| crystal | case | theory | remark | shortest distance from the molecule's Cl to the surface's Ti [Å] | shortest distance from the molecule's Hf to an inhibitor's S [Å] | shortest distance from the molecule's Hf to the surface's O [Å] | height of the precursor's Hf above the undisturbed layer's top heavy atom [Å] | net Bader charge of the adsorbed molecule [e] |
|---|---|---|---|---|---|---|---|---|
| amorphous TiO2 with 4.1 OH per nm² | HfCl4 adsorbed on a full inhibitor layer of butanethiol (bound by BuSH + OH* → C4H9S* + H2O; 2.7 per nm²), 1.46 nm² cell | r²SCAN+rVV10 | one patch of a glass that a learned potential made | 2.58 | 2.67 | 2.18 | -2.8 | -0.11 |